Computed values

1. UScPo3 (#63): r²SCAN+rVV10 site moments (U) 2.82 μB